Computed values

Task: estimate the GGA-PBE result for a sheet of AuAlSe2 (+0.75% biaxial strain in its plane) (remark: without LO-TO splitting).
Answer: maximum zone-center phonon frequency (no LO-TO splitting) 389 cm⁻¹

Q: What does rSCAN give for Fe3Ni2 (Fmmm) (+0.5% biaxial strain in the (001) plane)?
A: The calculated band gap is 0.00 eV.

Task: estimate the rev-vdW-DF2 result for zinc metastannate (R3m) ((0001) in-plane biaxial strain of +1.2%).
Answer: strain along the (0001) plane normal -1.573 %

Q: What does DFT-LDA give for BInPSb (Pmm2)?
A: The frequency of the lowest Γ-point optical mode (negative values denote imaginary frequencies) is 53.86 cm⁻¹.